DFT results

Mg diffusion along the Σ13 (320)[001] symmetric tilt grain boundary in fcc Cu | RPBE (remark: the same calculation in r2SCAN missed its lab check) | substitutional magnesium energy relative to the most stable magnesium state there: 0.00 eV | relative energy of the substitutional Mg–vacancy pair on Cu sites, referenced to the most stable Mg state there: 0.15 eV | Mg interstitial(cy) energy relative to the Mg ground-state configuration there: 0.16 eV